| formula | space group | functional | incompressibility [GPa] |
|---|---|---|---|
| orthorhombic intermetallic FeCoPdNi | No. 47 | EAM (force field) | 155 |